## GaB2NSb2 (P3m1, #156)
HSE06 results
DOS near E_F (about ±0.2 eV): 0.061 states/eV per atom
polycrystalline shear modulus in the Voigt-Reuss-Hill approximation: 78.95 GPa
Young's modulus (Voigt–Reuss–Hill average): 191.2 GPa
c11: 227.4 GPa
c12: 57.45 GPa
c13: 38.43 GPa

## AuGe4P2 (C2/m, #12)
r2SCAN results
DOS near E_F (about ±0.2 eV): 0.267 states/eV per atom